First-principles data

crystal	symmetry	case	functional	result
In₃Ga₂N₅	No. 119	-	DFT-LDA	theoretical minimum direct band gap 0.216 eV
NdRu₂AsP	No. 107	in the unit cell of LaRu₂AsP	WC	net magnetization 0.7 Bohr magnetons per atom